{"formula": "SiC", "sg": "F-43m", "case": "F_i at the C core of the Lomer edge dislocation, Burgers vector 1/2⟨110⟩, line along ⟨110⟩, glide plane (001), core structure: 5/7 ring, one defect per 12.3 Å of line", "xc": "r2SCAN meta-GGA", "remark": "the crystal between the cell's cores is strongly sheared", "distance from F to its nearest atom (at the core, charge +1) [Å]": 1.71, "Löwdin charge of F (at the core, charge +1) [e]": -0.41, "distance of its best site from the core's centre (charge +1) [Å]": 3.2, "excess Voronoi volume of its best site in the clean core (charge +1) [%]": 6.2}
{"formula": "InP", "sg": "F-43m", "case": "interstitial fluorine at the 90° Shockley partial with an phosphorus core, Burgers vector 1/6⟨112⟩, line along ⟨110⟩, glide plane (111), core structure: glide set, with the double-period reconstruction, one defect per 16.7 Å of line", "xc": "r2SCAN meta-GGA", "distance from F to its nearest atom (in the bulk, charge -1) [Å]": 2.41, "Löwdin charge of F (in the bulk, charge -1) [e]": -0.54}